First-principles data

Task: estimate the r²SCAN result for Au<sub>6</sub>CuSn<sub>12</sub>(10-11) surface [R-3] (7.7 Å thick film).
Answer: work function φ 4.28 eV

Q: What does PBEsol give for Fe<sub>4</sub>CoAl [P4/mmm]?
A: The density of states within about 0.2 eV of the Fermi energy is 1.069 states/eV per atom, the spin polarization near E<sub>F</sub> is 38.87 %, the G<sub>Hill</sub> is 110.8 GPa, the Hill Young's modulus E<sub>H</sub> is 279.9 GPa, the elastic constant C<sub>11</sub> is 289.4 GPa and the elastic constant C<sub>12</sub> is 132.9 GPa.

Task: estimate the r²SCAN result for the (100) surface of La2NiAl4Ge2 [I4/mmm] (4.2 Å film).
Answer: surface energy 1.16 J m-2

Q: What does r²SCAN give for L21 TiCu<sub>2</sub>Al(1 1 0) surface (4.2 Å thick film)?
A: The surface energy is 1.92 J m-2.

Q: What does PBEsol give for Cl substituting for Se (3-fold site) in Sb5Se8 [F-43m] (1 in 32)?
A: The density of states within about 0.4 eV of the Fermi energy is 0.270 states/eV per atom.

Task: estimate the TASK result for a two-dimensional structure of silver tetrachloroaurate [C2/c] (number of layers: 2).
Answer: ionization energy 7.08 eV

Task: estimate the N12 result for La<sub>2</sub>Hf<sub>2</sub>O<sub>5</sub>Se<sub>2</sub> [I4/mmm].
Answer: mean clamped-ion dielectric constant 5.731 and n<sub>avg</sub> (long-wavelength limit, mean over directions) 2.394

Q: What does rVV10 give for TaTi<sub>2</sub>SnSe<sub>8</sub> [P3m1]?
A: The elastic constant C<sub>33</sub> is 43.86 GPa, the elastic constant C<sub>44</sub> is 10.71 GPa and the Poisson's ratio from the Hill-averaged bulk and shear moduli is 0.262.

Q: What does HSE06 give for a film with its surfaces parallel to the (100) planes of Ru<sub>5</sub>Rh (thickness ≈ 12 Å, indexed as {10-11} in the underlying hexagonal cell, Ag substituted for the outermost Ru)?
A: The work function φ is 4.86 eV.

Q: What does vdW-DF2 give for In<sub>3</sub>GaAs<sub>4</sub> [Pm]?
A: The calculated energy separation between the highest filled and lowest empty states is 0.045 eV.

Task: estimate the rVV10 result for a sheet of Hf3Zr2S8Te2 [Cm] (1 layer).
Answer: density of states within about 0.2 eV of the Fermi energy 0.157 states/eV per atom

Task: estimate the MACE-MPA-0 (machine-learned potential) result for Cu<sub>Ag</sub> (next to 6 Ag and 6 Pt) in Pt<sub>2</sub>Ag<sub>3</sub> [R-3m] (1 in every 21 substituted).
Answer: substitutional energy -0.05 eV